Computed values

1. low-density a-InGaZnO4 (ρ = 5.53 g/cm³), O atom (neighbours Ga at 1.88 Å (which has 4 O), In at 2.04 Å (4 O), In at 2.07 Å (5 O); 2.35 Å from the defect) at an O vacancy (charge +2; the missing O was bonded to 2 In and 1 Ga; nearest metals In at 2.1 Å, In at 2.5 Å, Ga at 2.6 Å, Ga at 3.2 Å and Zn at 3.6 Å): HSE06 on r2SCAN geometries (remark: such values missed their lab check; a learned potential made the glass; includes a lasting rearrangement of the glass) oxygen-17 quadrupolar coupling C_Q 6.28 MHz, quadrupolar asymmetry parameter η_Q 0.81
2. amorphous multicomponent oxide with In, Ga and Zn cations in a mole ratio of 1:1:2, O atom (bonded to 2 In and 1 Ga; 3.49 Å from the defect) at an O vacancy (charge +2; the missing O was bonded to 1 In and 3 Zn; nearest metals In at 2.1 Å, Zn at 2.3 Å, Zn at 2.5 Å, Zn at 2.8 Å and Ga at 3.4 Å): LAK on r2SCAN geometries (remark: such values missed their lab check; a learned potential made the glass) oxygen-17 quadrupolar coupling C_Q 5.58 MHz
3. indium zinc oxide (amorphous, 1 In per 3 Zn), O atom (bonded to 1 In and 3 Zn; to 1 In and 4 Zn without the defect; 2.85 Å from the defect) at an O vacancy holding one H (charge -1; as H on metal; the missing O was bonded to 1 In and 3 Zn; nearest metals Zn at 1.9 Å, Zn at 2.0 Å, Zn at 2.1 Å, In at 2.1 Å and Zn at 3.0 Å): HSE06 on r2SCAN geometries (remark: such values missed their lab check; a learned potential made the glass; it may ionize in a larger cell; metals trap two of the electrons, and in HSE06 such forms are almost never as stable as charge +1) oxygen-17 quadrupolar coupling C_Q 2.80 MHz
4. a-In2O3, O atom (bonded to 4 In; 2.87 Å from the defect) at interstitial H (charge -1; as H on metal; nearest metals In at 1.8 Å, In at 2.0 Å, In at 3.1 Å, In at 3.4 Å and In at 3.4 Å): DFT (r2SCAN) (remark: such values missed their lab check; a learned potential made the glass; usually not the lowest form at this charge; includes a lasting rearrangement of the glass) oxygen-17 quadrupolar coupling C_Q 2.90 MHz, quadrupolar asymmetry parameter η_Q 0.41
5. a-Ga2O3, O atom (bonded to 4 Ga; 2.95 Å from the defect) at an O vacancy holding one H (charge +1; as H on metal; the missing O was bonded to 3 Ga; nearest metals Ga at 1.7 Å, Ga at 1.9 Å, Ga at 2.5 Å, Ga at 3.1 Å and Ga at 3.5 Å): DFT (r2SCAN) (remark: such values missed their lab check; a learned potential made the glass) oxygen-17 quadrupolar coupling C_Q 2.55 MHz, quadrupolar asymmetry parameter η_Q 0.10
6. amorphous multicomponent oxide with In, Ga and Zn cations in a mole ratio of 2:1:1, O atom (bonded to 3 In and 1 Ga; 2.92 Å from the defect) at an O vacancy holding one H (charge -1; as H on metal; the missing O was bonded to 2 In and 1 Ga; nearest metals Ga at 1.5 Å, In at 1.7 Å, In at 2.3 Å, Ga at 3.8 Å and In at 3.9 Å): DFT (r2SCAN) (remark: such values missed their lab check; a learned potential made the glass; metals trap two of the electrons, and in HSE06 such forms are almost never as stable as charge +1) oxygen-17 quadrupolar coupling C_Q 1.48 MHz, quadrupolar asymmetry parameter η_Q 0.77
7. amorphous multicomponent oxide with In, Ga and Zn cations in a mole ratio of 3:2:1, O atom (bonded to 1 In and 2 Ga; 3.66 Å from the defect) at an O vacancy (charge 0; the missing O was bonded to 2 In and 1 Ga; nearest metals In at 1.8 Å, In at 2.3 Å, Ga at 2.6 Å, Ga at 3.0 Å and Ga at 3.3 Å): DFT (r2SCAN) (remark: such values missed their lab check; a learned potential made the glass; it may ionize in a larger cell) oxygen-17 quadrupolar coupling C_Q 4.93 MHz, quadrupolar asymmetry parameter η_Q 0.69
8. amorphous In-Ga-Zn oxide (In:Ga:Zn = 4:2:3), O atom (bonded to 2 In and 2 Zn; 3.67 Å from the defect) at an O vacancy (charge 0; the missing O was bonded to 3 In and 1 Zn; nearest metals In at 1.8 Å, Zn at 1.8 Å, In at 2.5 Å, In at 3.1 Å and Zn at 3.6 Å): HSE06 on r2SCAN geometries (remark: such values missed their lab check; a learned potential made the glass) oxygen-17 quadrupolar coupling C_Q 2.60 MHz
9. amorphous multicomponent oxide with In, Ga and Zn cations in a mole ratio of 1:3:2, O atom (bonded to 1 In and 2 Ga at 1.86 to 2.19 Å), defect-free, melt-quenched sample 5: HSE06 on r2SCAN geometries (remark: such values missed their lab check; a learned potential made the glass; the sign means little, as η is near 1) oxygen-17 quadrupolar coupling C_Q 2.62 MHz
10. amorphous multicomponent oxide with In, Ga and Zn cations in a mole ratio of 3:1:2, O atom (bonded to 2 In, 1 Ga and 1 Zn at 1.86 to 2.24 Å), defect-free, melt-quenched sample 1: DFT (r2SCAN) (remark: such values missed their lab check; a learned potential made the glass) oxygen-17 quadrupolar coupling C_Q 1.48 MHz, quadrupolar asymmetry parameter η_Q 0.58
11. amorphous In-Ga-Zn oxide (In:Ga:Zn = 2:1:2), O atom (bonded to 2 In and 1 Zn; 2.98 Å from the defect) at interstitial H (charge -1; as a hydroxyl; nearest metals Zn at 2.3 Å, Ga at 2.5 Å, Ga at 2.5 Å, Zn at 2.6 Å and Zn at 2.8 Å): DFT (r2SCAN) (remark: such values missed their lab check; a learned potential made the glass; metals trap two of the electrons, and in HSE06 such forms are almost never as stable as charge +1) oxygen-17 quadrupolar coupling C_Q 4.00 MHz, quadrupolar asymmetry parameter η_Q 0.58
12. gallium zinc oxide (amorphous, 1 Ga per 1 Zn), O atom (bonded to 1 Ga and 3 Zn at 1.83 to 2.20 Å), defect-free, melt-quenched sample 2: DFT (r2SCAN) (remark: such values missed their lab check; a learned potential made the glass) oxygen-17 quadrupolar coupling C_Q -1.40 MHz, quadrupolar asymmetry parameter η_Q 0.79